Compound & Symmetry & System & Method & Remark & Result \\
\hline
m-zirconia & - & Ru_Zr, M_tot = 0 μ_B at q = -2, M_tot = 1 μ_B at q = -3 & r2SCAN & a lower electronic state was found; one charge is never the lowest (negative U); one charge would lose its carrier to a band; such values missed their lab check & E_rel (q = -2, from the q = -3 geometry) 2.17 eV \\
c-silicon & - & Rh_Si, M_tot = 0 μ_B at q = +1, M_tot = 1 μ_B at q = 0 & r2SCAN & such values missed their lab check & E_rel (q = +1, from the q = 0 geometry) 0.14 eV; HR factor, q = +1, starting at the q = 0 geometry 8.6; effective harmonic phonon energy of the q = +1 potential energy curve in the +1/0 configuration coordinate diagram 17 meV; E_rel (q = 0, from the q = +1 geometry) 0.08 eV; HR factor, q = 0, starting at the q = +1 geometry 5.0; effective harmonic phonon energy of the q = 0 potential energy curve in the +1/0 configuration coordinate diagram 16 meV \\
monoclinic hafnium oxide & P21/c, #14 & nearest-neighbor F_i–H_i pair, M_tot = 0 μ_B at q = 0, M_tot = 1 μ_B at q = -1 & r2SCAN & one charge is never the lowest (negative U); one charge would lose its carrier to a band; from an extrapolated curve; such values missed their lab check & E_rel (q = -1, from the q = 0 geometry) 0.56 eV; HR factor, q = -1, starting at the q = 0 geometry 17 \\
α-gallium nitride & - & Mo_i, spin magnetic moments of 0 and 1 μB in charge states +4 and +3, respectively, metastable in charge state +3 & HISS & a lower electronic state was found; an unsure charge correction; such values missed their lab check & E_rel (q = +4, from the q = +3 geometry) 1.31 eV; HR factor, q = +4, starting at the q = +3 geometry 43; effective harmonic phonon energy of the q = +4 potential energy curve in the +4/+3 configuration coordinate diagram 28 meV; E_rel (q = +3, from the q = +4 geometry) 1.16 eV; HR factor, q = +3, starting at the q = +4 geometry 44; effective harmonic phonon energy of the q = +3 potential energy curve in the +4/+3 configuration coordinate diagram 24 meV \\
2H-aluminum nitride & - & N_Al, spin magnetic moments of 1 and 0 μB in charge states +3 and +2, respectively, metastable in charge state +2 & r2SCAN & one charge would lose its carrier to a band; from an extrapolated curve; such values missed their lab check & E_rel (q = +3, from the q = +2 geometry) 2.64 eV \\
IGZO & P2/m, #10 & V_Zn, ordered cations, spin moment of 0 μB in the 0 charge state and 1 μB in the -1 charge state, with the 0 state in a metastable geometry & r2SCAN & one charge is never the lowest (negative U); may be a broken-symmetry spin state; such values missed their lab check & E_rel (q = 0, from the q = -1 geometry) 0.30 eV; HR factor, q = 0, starting at the q = -1 geometry 5.5; effective harmonic phonon energy of the q = 0 potential energy curve in the 0/-1 configuration coordinate diagram 21 meV; E_rel (q = -1, from the q = 0 geometry) 0.33 eV; HR factor, q = -1, starting at the q = 0 geometry 6.2; effective harmonic phonon energy of the q = -1 potential energy curve in the 0/-1 configuration coordinate diagram 27 meV \\
β-silicon nitride & - & N_Si, spin magnetic moments of 1 and 0 μB in charge states 0 and -1, respectively, metastable in charge state -1 & DD-r²SCAN & such values missed their lab check & E_rel (q = 0, from the q = -1 geometry) 0.76 eV; HR factor, q = 0, starting at the q = -1 geometry 12; effective harmonic phonon energy of the q = 0 potential energy curve in the 0/-1 configuration coordinate diagram 55 meV; E_rel (q = -1, from the q = 0 geometry) 0.71 eV; HR factor, q = -1, starting at the q = 0 geometry 12; effective harmonic phonon energy of the q = -1 potential energy curve in the 0/-1 configuration coordinate diagram 51 meV \\
α-quartz silica & P3221, #154 & Se_O, M_tot = 1 μ_B at q = +1, M_tot = 0 μ_B at q = 0 & HSE06 & such values missed their lab check & E_rel (q = +1, from the q = 0 geometry) 0.99 eV; HR factor, q = +1, starting at the q = 0 geometry 19; effective harmonic phonon energy of the q = +1 potential energy curve in the +1/0 configuration coordinate diagram 42 meV; E_rel (q = 0, from the q = +1 geometry) 1.03 eV; HR factor, q = 0, starting at the q = +1 geometry 18; effective harmonic phonon energy of the q = 0 potential energy curve in the +1/0 configuration coordinate diagram 45 meV \\